Calculated properties

zinc(II) oxide, (S_{O} + N_{O}) complex, charge +2, C1 symmetry, local vibrational mode: the 3rd highest of 4, mainly a stretch of Zn-S, in a phonon gap
functional: DFT (r2SCAN)
remark: its lab check passed, but had no case like this
wave number within the harmonic approximation: 315 cm⁻¹
harmonic frequency ω with nitrogen-15 substituted for the defect's nitrogen-14 atom: 314 cm⁻¹
harmonic frequency with ³⁴S substituted for the defect's ³²S: 309 cm⁻¹

hexagonal lanthanum(III) oxide, (Zr_{La} + F_{O}) complex, charge 0, on the O site with 6 La at 2.73 Å, atom: O with 1 Zr at 2.13 Å and 4 La at 2.72 to 2.77 Å, 2.1 Å from the defect
functional: r2SCAN ΔSCF
remark: such values missed their lab check
oxygen 1s core-electron binding energy minus its value at the same site in the defect-free lattice: 0.45 eV
O 1s core-level binding energy shift relative to the average over O sites in the perfect crystal: 0.18 eV
initial-state component of the oxygen 1s XPS chemical shift, referenced to the same crystallographic site in the defect-free host: 0.40 eV
final-state term of the O 1s CLS (referenced to the equivalent site in the defect-free bulk): 0.05 eV

H at an interstitial site in a-InGaZnO4, model 6 (168 atoms/cell)
functional: r2SCAN + transition-state theory
remark: a learned potential made the glass; the activation energy is too high, to judge by measurements
lg(D / cm² s⁻¹) at 100 °C for q = +1: -18.4
lg(D / cm² s⁻¹) at 200 °C for q = +1: -14.9
lg(D / cm² s⁻¹) at 300 °C for q = +1: -12.6
lg(D / cm² s⁻¹) at 400 °C for q = +1: -11.0

Si2H6* → 2 SiH3* over Si-terminated NbSi2(10-12) bearing 3.9 N(CH3)2 per nm², cell cross-section 1.53 nm^2
functional: RPBE//rev-vdW-DF2
remark: the layer rearranges into a higher form than its reference, and a lower one may exist; an adsorbed state may be short-lived; an earlier saddle may be higher; the reactant is unbound in this method, so this means little
activation barrier relative to the adsorbed reactant: 0.46 eV

wurtzite AlN with Mg on 25% of the cation sites and Ta on 12.5% of the cation sites, (0001) film at -3% biaxial strain, one quasi-random Al30Mg12Ta6N48 cell, uniform polarization reversal through the layered hexagonal structure
functional: DFT-PBEsol
remark: not checked against measurements
switching barrier Eb: 421.8 meV per formula unit
energy of the switched state relative to the initial state, with the dopant sites unchanged: -0.7 meV per formula unit
ferroelectric polarization Ps along c, half of the total reversal 2P_s: 137.6 μC cm⁻²

one Br atom on free-standing monolayer h-BN with a six-atom pore (one ring) whose 6 edge atoms are each terminated by one H, at the transition state for permeation
functional: r2SCAN+rVV10
total magnetization: 1 Bohr magnetons

oxygen ingress at the (10-11) face of ruthenium, 1.5 O/nm², most stable surface site → most stable subsurface site within the top 2.15 Å
functional: r2SCAN+rVV10 on rescaled rev-vdW-DF2 geometries
remark: the same calculation in rev-vdW-DF2 missed its lab check
overall electronic energy barrier (w/o ZPVE): 3.23 eV

wurtzite GaN [P63mc], Cd on Ga's site next to interstitial F, charge -1, C1 but nearly Cs symmetry, local vibrational mode: the 3rd highest of 8, mostly of atoms other than the defect's F
functional: RPBE at r2SCAN's lattice
remark: may lie within the host's longitudinal optical band
wave number within the harmonic approximation: 770 cm⁻¹

HfO2 (amorphous, OH coverage 6.7 nm⁻²), reaction O-H* + TiCl4 → O-TiCl3* + HCl (first ligand exchange), slab area 1.19 nm² per cell
functional: HSE06-D3(BJ)//r2SCAN+rVV10
remark: not checked against measurements; one patch of a glass that a learned potential made
adsorption energy E_ads of the reactant (negative = exothermic): -2.33 eV
reaction energy from separated reactants to separated products: -1.05 eV
energy of the separated products relative to the separated reactants for the best site identified: -1.70 eV

amorphous Ga2O3, O atom (bonded to 3 Ga; 3.05 Å from the defect) at an O vacancy with one H 3.0 Å away (charge -1; as H on metal; the missing O was bonded to 3 Ga; the metals nearest to the vacant site are Ga at 1.0 Å, Ga at 1.8 Å, Ga at 2.5 Å, Ga at 3.0 Å and Ga at 3.2 Å)
functional: DFT (r2SCAN)
remark: such values missed their lab check; a learned potential made the glass; metals trap two of the electrons; includes a lasting rearrangement of the glass
¹⁷O quadrupole coupling C_Q (eQV_zz/h): 5.97 MHz
η (EFG): 0.18

gaseous SiH(OEt)2, name: diethoxohydridosilicon
functional: G0W0@ωB97X-D3(BJ)//ωB97X-D3(BJ)
remark: not checked against measurements
EB of occupied level 19 (numbered from the HOMO, degenerate levels grouped): 31.0 eV
EB of occupied level 20 (numbered from the HOMO, degenerate levels grouped): 31.5 eV

AlH2I* → AlH2* + I* on Al/Cu-terminated η2-CuAl(001) (axes b < c < a)
functional: harmonic transition-state theory on RPBE//rev-vdW-DF2
log10 of the forward rate constant in s⁻¹ at 200 °C: 9.0
log10 of the forward rate constant in s⁻¹ at 300 °C: 9.5
log10 of the forward rate constant in s⁻¹ at 400 °C: 9.9
log10 of the backward rate constant in site⁻¹ s⁻¹ at 300 °C and unit coverages: 9.9
log10 of the probability of reaction per surface impingement from the gas at 300 °C: 0.0

single Al adatom at an Cu-substituted A-type step of Al(111), with every second edge atom replaced by Cu
functional: transition-state theory on PBEsol with r2SCAN+rVV10's prefactor
remark: the same calculation in r2SCAN+rVV10 missed its lab check on barriers; the added element's arrangement is assumed
Γ_edge per path for hops along the step foot at 25 °C: 140000 s⁻¹
Γ_edge per path for hops along the step foot at 100 °C: 4.9e+06 s⁻¹
Γ_edge per path for hops along the step foot at 250 °C: 2.9e+08 s⁻¹
Γ_edge per path for hops along the step foot at 400 °C: 2.8e+09 s⁻¹

t-phase Hf0.75Zr0.25O2 (P42/nmc) with 12.5% Y (cation-site basis) and 3.12% compensating O vacancies (O-site basis), zero stress, one Hf21Zr7Y4O62 special quasirandom structure (SQS)
functional: DFT-PBEsol
remark: the same calculation in r2SCAN+rVV10 missed its lab check
energy above the polar orthorhombic phase (Pca2_1): -6.1 meV per formula unit

Si-Si bond cleavage in SiH(SiH3)(OH)-SiH3 (a cluster model of silicon) by NH2O⁻ in aqueous solution, 3 additional explicit H₂O, etchant at 1 mol L⁻¹, associative reaction path
functional: r2SCAN-D4/SMD//B3LYP-D4
remark: this method missed its lab check
Gibbs free energy of the product complex relative to the separated reactants at 25 °C: -99.3 kJ/mol

c-boron nitride, (H_{i} + Va_{B}) complex, charge state -2, C_3v symmetry
functional: RPBE at r2SCAN's lattice
H–N bond length at the defect: 1.061 Å
d(H···N) from the defect H to the closest acceptor it faces: 1.933 Å

alpha-aluminium oxide [R-3c, rhombohedral], (Y_{Al} + Y_{Al}) complex, charge +1, spin 1/2, about C1 symmetry, nucleus: Y with 8 O at 2.07 to 3.00 Å, part of the defect, 4.12 Å from the atom with the most spin
functional: hybrid DFT (HSE06)
remark: the isotropic part lacks core polarization
⁸⁹Y HFC principal value (smallest in magnitude): -7.12 MHz
⁸⁹Y HFC principal value (middle in magnitude): -7.21 MHz
largest-magnitude principal value of the ⁸⁹Y hyperfine tensor: -20.2 MHz

β-Si3N4(0001) functionalized with NH2 at 6.0/nm² and NH at 6.0/nm², band of the skeletal bend at C bonded to three C and Hf (mixed with the skeletal bend at CH bonded to two C and Hf; the lower in wavenumber of 2 such; 4 modes per cell) at the reacting site after the step N-H* + Hf(MeCp)2Me(OMe) → N-Hf(MeCp)2(OMe)* + CH4, supercell cross-section 1.5 nm²
functional: DFT-PBEsol
remark: not checked against measurements; the product may have lower forms; less sure, as it couples to atoms that were held
out-of-plane IR intensity per cell: 2.1 km/mol

otherwise clean c(4×4)α-reconstructed GaAs(001), reaction Cl* → Cl(g) (desorption of a radical) at a surface Ga atom, a neighbouring As bears nothing, the dimer is the middle one of its block, 1.28 nm² cell
functional: r2SCAN+rVV10
remark: not checked against measurements
desorption energy: 3.22 eV

gaseous CuCl(NH2), name: amidochlorocopper
functional: G0W0@ωB97X-D3(BJ)//ωB97X-D3(BJ)
remark: not checked against measurements
EB of occupied level 13 (numbered from the HOMO, degenerate levels grouped): 12.5 eV
EB of occupied level 14 (numbered from the HOMO, degenerate levels grouped): 13.5 eV
EB of occupied level 15 (numbered from the HOMO, degenerate levels grouped): 15.7 eV
EB of occupied level 16 (numbered from the HOMO, degenerate levels grouped): 17.8 eV
EB of occupied level 17 (numbered from the HOMO, degenerate levels grouped): 23.4 eV
EB of occupied level 18 (numbered from the HOMO, degenerate levels grouped): 27.2 eV

amorphous oxide with a metal composition of In:Ga:Zn = 4:1:1, In atom (with a share of the trapped electrons; neighbours O at 2.13, 2.15 and 2.23 Å; nearest metal In at 2.89 Å; 2.62 Å from the defect) at interstitial H (charge -1; as a hydroxyl; nearest metals In at 2.6 Å, In at 2.7 Å, In at 2.7 Å, In at 2.7 Å and In at 2.7 Å)
functional: LAK ΔSCF on r2SCAN geometries
remark: not checked against measurements; a learned potential made the glass; the structure isn't a minimum in HSE06; it may ionize in a larger cell; metals trap two of the electrons, and in HSE06 such forms are almost never as stable as charge +1; without the cell's charged background, about 0.2 eV higher per unit of positive charge
In 3d core-level shift (CLS) from the mean In binding energy in the pristine film: -0.03 eV

reaction RhCp(CO)2(g) + 25/2 O3(g) → Rh(s) + 5 CO2(g) + 2 CO(g) + 25/2 O2(g) + 5/2 H2O(g)
functional: ωB97M(2) with measured sublimation enthalpies
remark: the same calculation in ωB97M-V missed its lab check
change in enthalpy on reaction, ΔH, at 298 K: -49.74 eV

tetragonal strontium titanium oxide, point defect Ru_{Ti}, M_tot = 2 μ_B at q = 0, M_tot = 1 μ_B at q = -1
functional: HISS
remark: the carrier changes its orbital on the way; depends on the cell's size; may include a distortion of the host itself; from an extrapolated curve; such barriers missed their lab check, and real ones can be far lower
classical electron capture barrier at charge 0 from the configuration coordinate diagram: 0.04 eV
Eb,p (classical, CC diagram, q = -1 before capture): 0.93 eV

alpha-cristobalite SiO2 (101) surface carrying 4.9 × 10¹⁴ single silanols/cm², band of the O-H stretch of OH bonded to Si (2 modes per cell) at the reacting site after the step La-O-H* + HfCl4 → La-O-HfCl3* + HCl (earlier: LaCp3 binds at O-H and loses Cp as CpH, then H2O replaces the grafted group's Cp with OH, releasing CpH (twice)), supercell cross-section 1.6 nm²
functional: r2SCAN+rVV10
remark: such values missed their lab check in r2SCAN+rVV10; the product may have lower forms
intensity-weighted harmonic frequency ΣI_iω_i/ΣI_i: 3803 cm⁻¹
anharmonic vibrational frequency in the Morse approximation: 3615 cm⁻¹
harmonic band position after H → D exchange: 2770 cm⁻¹